formula  space group  functional  average electron effective mass [m0]
AlHg₂NaF₈  C2/m  r2SCAN meta-GGA  0.59
TaUCsO₆  Imma  r2SCAN meta-GGA  29.00
C₄H₁₀K₂O₁₂P₄Zn₂  P1̄  r2SCAN+rVV10  0.72
ErHoK₂Te₄  P2/m  r2SCAN+rVV10  0.48
C₁₀H₁₄N₄O₄S  Fdd2  r2SCAN+rVV10  8.30
La7YAl8O24  Pm-3m  r2SCAN meta-GGA  0.58
PuPb₂NaBr₈  P1̄  r2SCAN+rVV10  12.00
BaAg2SnSe4  I222  r2SCAN+rVV10  0.28